Calculated properties

Crystal  Symmetry  Case  Theory  Remark  net magnetic moment μ [μB/atom]
BaSrRu2O6 (100)  I-42m  thickness t = 11.1 Å  DFT-PBEsol  -  0.28
V2CoNi2Si4  P3m1  -  hybrid DFT (HSE06)  -  0.27
Ir4Rh5Ni (110)  P4/mmm  thickness t = 5.7 Å  DFT-PBEsol  -  0.00
Co7Cu3  Amm2  -  DFT (r2SCAN)  -  1.26
MnCo5Ga6 (001)  Immm  thickness t = 12.0 Å  r²SCAN+rVV10  -  0.65
GdAu2Si2 (100)  I4/mmm  thickness t = 6.3 Å  HSE12s  -  1.50
TiCo5  Cmmm  -  WC  -  0.92
SmSF (100)  P4/nmm  thickness t = 9.6 Å  DFT-PBEsol  -  1.67
La2RuAlO6 (11-20)  R-3  thickness t = 5.5 Å  DFT (r2SCAN)  -  0.30
Mn5BeTe6  Cm  -  SCAN+rVV10  not the ground state  2.08
MnCr2Co6Ge3  C2/m  -  N12  -  1.08
FePd2Zn  -  thin film exposing the (110) face, thickness of about 8 Å, with substitution of the outermost Zn by Ga  hybrid DFT (HSE06)  -  0.90
ZrV2Te6  C2/m  -  DFT (r2SCAN)  -  0.35
TaMnGe (10-10)  P-62m  thickness t = 22.2 Å  hybrid DFT (HSE06)  doubtful: the result may owe much to the strain of another method's geometry  1.00
NpSeO5  P21/m  -  EV93  -  0.14
manganese orthogermanate  -  thin film exposing the (010) face, thickness of about 14 Å, with substitution of the outermost Mn by Mg  DFT-PBEsol  -  0.95